When the O-site F dopant in a-InGaZnO4 (at an O site originally bonded to Ga at 1.92 Å, Zn at 1.94 Å, Zn at 1.99 Å, Zn at 2.06 Å) is calculated with HISS (remark: a learned potential made the glass; not checked against measurements; one site in one model), the incorporation energy of ½F2 into the O vacancy (initial charge 0, final charge +1, Fermi energy at the CBM, negative if exothermic) is -4.41 eV and the incorporation energy of ½F2 into the O vacancy (initial charge +2, final charge +1, Fermi energy at the CBM, negative if exothermic) is -5.56 eV.